1. molybdenum disilicide, (3 3 2̄) face, unreconstructed (110)-vicinal surface, C11b structure, 2nd lowest-energy PBEsol step termination at mid-range chemical potentials, 5-fold coordinated Si as least coordinated atom, stoichiometric: PBEsol (remark: not checked against measurements) E_surf 2.6 J m⁻²
2. a free-standing (100) film of 5 cation layers cut from tetragonal (P42/nmc) HfO2, indexed on a 3.6 × 3.6 × 5.2 Å cell, bare: r²SCAN on r²SCAN+rVV10 geometries (remark: not checked against measurements; it may have no barrier to the lower form; only metastable) E_surf (mean of both faces) 1.7 J m⁻², energy difference E − Em (m: bulk monoclinic P21/c phase) 941.8 meV per cation, magnitude of the vacuum-level step across the film 0.00 eV
3. a free-standing (110) film of 4 cation layers cut from rutile (P42/mnm) GeO2, 2×1 cell, with 1 × (O replaced by 2 F) on each face per 36 Å² cell: one-shot HSE06 on r²SCAN+rVV10 orbitals and geometries (remark: not checked against measurements) E_surf (mean of both faces, relative to the crystal and free HF and H2O at 0 K) 0.4 J m⁻², energy relative to bulk rutile (P42/mnm) and free HF and H₂O at 0 K 110.0 meV per cation, substitution energy per O replaced with 2 F, relative to the clean slab, with HF as reactant and H₂O as by-product (negative if exothermic) -1.415 eV, change in ionization potential relative to the bare film (from the bulk VBM, averaged over both surfaces) 0.59 eV
4. m-Hf₀.₅Zr₀.₅O₂ (101) slab in vacuum (P21/c, 8 cation layers), Hf planes alternating with Zr planes, H₂O coverage: 3 per 41 Å² cell on each face: r²SCAN+rVV10 (remark: this method missed its lab check) E_surf (mean of both faces, relative to the crystal and free H2O at 0 K) 0.1 J m⁻², integral adsorption energy per H₂O, starting from the uncovered film (negative for exothermic uptake) -1.654 eV